At the HSE06 on r2SCAN geometries level, an O atom (bonded to 1 In and 2 Ga; 3.71 Å from the defect) at interstitial H (charge -1; as H on metal; nearest metals Zn at 1.6 Å, Ga at 2.2 Å, Zn at 2.7 Å, Ga at 2.9 Å and In at 3.0 Å) in amorphous In-Ga-Zn-O (In:Ga:Zn = 1:3:2) (remark: such values missed their lab check; a learned potential made the glass; usually not the lowest form at this charge) shows a ¹⁷O NMR quadrupolar coupling parameter C_Q of 5.92 MHz.

At the r2SCAN+rVV10//rev-vdW-DF2 level, the surface reaction SiCl3_ads → SiCl2_ads + Cl_ads on NiSi(010) terminated by both Ni and Si atoms (axis convention b < a < c) (remark: not checked against measurements) shows a reaction energy at infinite separation of the adsorbed species of -0.87 eV.

According to CCSD(T)//ωB97X-D3(BJ), the reaction TiF(NH2)(g) + e⁻ → TiF(g) + NH2⁺(g) + 2e⁻ (remark: not checked against measurements) has a minimum energy thermochemically required for the reaction at 0 K of 15.32 eV.

At the HSE06 level, tetragonal ZrO2 (P42/nmc) with Ce on 6.25% of cation sites in a layer-by-layer filling of adjacent cation planes normal to the polar phase's c axis (unstrained Zr30Ce2O64 supercell) (remark: not checked against measurements) shows a theoretical band gap (counting any defect levels) of 4.31 eV.

According to transition-state theory with Eckart tunneling on ωB97M-V//ωB97X-D3(BJ), the gas-phase protolysis TaF5 + N2H4 → Ta(NH2NH)F4 + HF (remark: this method missed its lab check on rates; the pair may be trapped as a complex) has a log10 P_rxn (per collision, T = 100 °C, high-pressure limit) of -7.7, a log10 P_rxn (per collision, T = 200 °C, high-pressure limit) of -7.2, a log10 P_rxn (per collision, T = 300 °C, high-pressure limit) of -6.8 and a log10 P_rxn (per collision, T = 400 °C, high-pressure limit) of -6.5.

According to ωB97M-V//ωB97X-D3(BJ), gaseous WSF3 (name: trifluorosulfidotungsten) has a W 5d character of the excess-electron orbital in the relaxed anion of 67 %, a W 6s character of the excess-electron orbital in the relaxed anion of 25 %, a F 2p character of the excess-electron orbital in the relaxed anion of 4 % and a √⟨r²⟩ of the excess-electron orbital at the anion's equilibrium structure of 1.5 Å.

According to PBE0-D3(BJ), the gas-phase reaction CH3CHNH → CH3CN + H2 (remark: the same calculation in ωB97M-V missed its lab check on main-group barriers) has a ΔH‡_298 (single step) of 377.5 kJ/mol and a S(TS) − S(reactants) at 298 K and 1 bar, single step of 4 J/(mol K).

At the r2SCAN+rVV10 on rescaled rev-vdW-DF2 geometries level, atomic sulfur on Ru(0001) (1.7 sulfur atoms per square nanometre, energetically most favourable site) (remark: the same calculation in rev-vdW-DF2 missed its lab check on pure metals) shows an adsorption energy of S relative to H2S(g) − H2(g) (negative = exothermic) of -2.73 eV.

At the transition-state theory with Eckart tunneling on ωB97M-V//ωB97X-D3(BJ) level, the ligand-exchange reaction Si(CH3)3(N(CH3)2) + AlH3 → SiH(CH3)2(N(CH3)2) + AlH2(CH3) in the gas phase (remark: not checked against measurements) shows a log10 P_rxn (per collision, T = 100 °C, high-pressure limit) of -16.5, a log10 P_rxn (per collision, T = 200 °C, high-pressure limit) of -14.3, a log10 P_rxn (per collision, T = 300 °C, high-pressure limit) of -12.9 and a log10 P_rxn (per collision, T = 400 °C, high-pressure limit) of -11.9.

At the binary-encounter-Bethe (BEB) theory on Hartree-Fock orbitals with an ωB97M-V threshold level, gaseous SiH(NMe2)3 (name: tris(dimethylamino)silane (3DMAS)) (remark: not checked against measurements) shows an electron-impact ionisation rate coefficient for Maxwellian electrons at kT = 2 eV of 7.8e-16 m³/s, an electron-impact ionisation rate coefficient for Maxwellian electrons at kT = 3 eV of 5.3e-15 m³/s, an electron-impact ionisation rate coefficient for Maxwellian electrons at kT = 5 eV of 3.3e-14 m³/s and an electron-impact ionisation rate coefficient for Maxwellian electrons at kT = 10 eV of 1.7e-13 m³/s.

According to LAK on r2SCAN geometries, an O atom (bonded to 2 In and 2 Ga; 2.32 Å from the defect) at an O vacancy (charge 0; the missing O was bonded to 1 In and 2 Ga; nearest metals Ga at 1.4 Å, Ga at 2.0 Å, In at 2.1 Å, Ga at 3.4 Å and Ga at 3.4 Å) in amorphous In-Ga oxide (In:Ga = 1:2) (remark: such values missed their lab check; a learned potential made the glass) has a ¹⁷O NMR quadrupolar coupling parameter C_Q of -4.20 MHz.

At the optB88-vdW//r2SCAN+rVV10 level, bis(ethylcyclopentadienyl)ruthenium adsorbed on a full inhibitor layer of hexamethyldisilazane (bound by SiMe3(NHSiMe3) → Si2C6H18N* + ½ H2; 1.7 per nm²) on TiN(100) (clean surface) (cell footprint 1.78 nm²) (remark: not checked against measurements; its electronic state is in doubt) shows an energy of molecular adsorption, with negative values meaning bound of -1.25 eV.

According to rev-vdW-DF2, the reaction 3 Ir(CH2CHCH2)(CO)3(g) + 5/2 Si2H6(g) → Ir3Si5(s) + 3 CH3CHCH2(g) + 9 CO(g) + 6 H2(g) (remark: this method missed its lab check, putting depositions too far uphill) has a ΔEel for the reaction of -1.93 eV, a free energy of reaction, ΔGr, at 200 °C and a partial pressure of 1 bar for each gas of -9.88 eV, a free energy of reaction, ΔGr, at 300 °C and a partial pressure of 1 bar for each gas of -11.43 eV and a free energy of reaction, ΔGr, at 400 °C and a partial pressure of 1 bar for each gas of -12.95 eV.

According to HSE06, Al-for-N substitution in a monoclinic ZrO2(010) stack with TiN(001) electrodes on both sides (2.4 Å from the outer electrode plane, interface 1, nearest neighbours 5 Ti, 9.2×10¹³ per cm²) (remark: one site in one model; the defect moves or rebonds away from this site; includes another atom's leaving its site; includes a wider rearrangement of the stack; only its sign was checked against measurements) has a ΔΦB,n (> 0 when the effective work function increases) of -0.11 eV.

At the r2SCAN+rVV10 level, O-deficient t-ZrO2 (P42/nmc) with 1.56% of O sites vacant and uncompensated (coherent with the polar phase's (111) plane at 0% biaxial strain, in its own energetically preferred orientation, Zr32O63 simulation cell) (remark: this method missed its lab check) shows an εr^S (static, mean) of 48.9, an out-of-plane static dielectric constant (constant strain, fourfold axis ~55° from the surface normal) of 49.9, a smallest principal component of the clamped static dielectric tensor of 18.3, a second-largest principal static permittivity at constant strain of 61.3 and a maximum principal value of the clamped static dielectric tensor (constant strain) of 67.0.

At the r2SCAN level, Al at the coincidence interface of Cu(111) with Ta-terminated WC-type TaN(0001) (one solute atom per 0.66 nm², matched at 4:3 surface cells, rotated by 30°, TaN strained by -0.6% and -0.6%) (remark: not checked against measurements; an idealized interface, with no sites tried inside the TaN; the host has moments that may be an artifact; the conductor would break within itself first) shows an E_seg,FS (solute, bulk Cu substitutional site to Cu fracture surface, negative if bound) of -0.17 eV.

At the B3LYP-D4/C-PCM level, the aqueous cleavage of the Ge-O bond of GeCl(OH)2-OGeH3 (a cluster model of GeO2) by H2O2 (keeping its O-O bond) (3 further explicit waters, etchant at 1 mol/L, associative path) (remark: this method missed its lab check) shows an increase in Gibbs energy at 25 °C across the pair of points setting the barrier in ωB97M-V of 46.0 kJ/mol.

At the HISS level, interstitial oxygen in amorphous indium gallium zinc oxide (In:Ga:Zn = 5:1:6) (at a site where it rests at charge 0 as a peroxide ion, with O bonded to Zn at 1.97 Å, Zn at 1.99 Å, and O bonded to In at 2.15 Å, In at 2.24 Å, Fermi level at the conduction band minimum, against ½O2) (remark: a learned potential made the glass; not checked against measurements, and a related check on crystals missed; a single hole may be bound too weakly; one site in one model) shows an E_f (q = -1) of 0.53 eV.

At the transition-state theory on HSE06-D3(BJ)//r2SCAN+rVV10 level, the reaction O-[C4H12NSi]* + MoCl5 → O-MoCl4* + [C4H12NSi]Cl at a full inhibitor layer of bis(dimethylamino)dimethylsilane (bound by SiMe2(NMe2)2 + H* → SiC4H12N* + C2H7N; 2.1 per nm²) on a-SiO2 with an OH site density of 4.1 sites/nm² (in-plane cell area 1.45 nm², pressure of the gas 10 Pa) (remark: not checked against measurements; one patch of a glass that a learned potential made; the slab has a lower form; with estimated vibrations) shows a log10 of the forward rate constant from the adsorbed state (s⁻¹) at 400 °C of -7.1.

At the rev-vdW-DF2 level, decomposition of adsorbed CHCHCO to adsorbed C2H2 and adsorbed CO on the Rh(211) surface (remark: not checked against measurements) shows a reaction energy at infinite separation of the adsorbed species of -1.02 eV.

According to vdW-DF2, adsorbed O atom on the bare (111) surface of iridium (adsorbate loading of 0.98 per nm²) (remark: the same calculation in r2SCAN+rVV10 missed its lab check) has a ΔE_ads (negative means binding) of -4.48 eV and an energy of adsorption from half an isolated O2 molecule of -1.78 eV.

At the r2SCAN with HSE06 band edges level, Cl on O's site in alpha-TeO2 [P41212] (in the growth that favours it most, with chemical potentials relative to the elements of -1.2 eV for Cl and -1.58 eV for O) (remark: not checked against measurements) shows a formation energy at the VBM for charge state +1 of -0.71 eV, a formation energy at the VBM for charge state 0 of 2.62 eV, a formation energy at the VBM for charge state -1 of 5.32 eV and a formation energy (EF = Eg/2) of 1.37 eV.

At the r2SCAN+rVV10//rev-vdW-DF2 level, Al(N(CH3)3)* → Al* + N(CH3)3* on Al/Ni-terminated NiAl(110) (remark: this method puts whole depositions too far uphill) shows a reaction energy at infinite separation of the adsorbed species of 0.61 eV.

According to LDA, wurtzite BeO with Zn on 50% of the cation sites (stress-free, one quasi-random Be24Zn24O48 cell) (remark: not checked against measurements) has a longitudinal sound velocity v33^D of 8.12 km s⁻¹.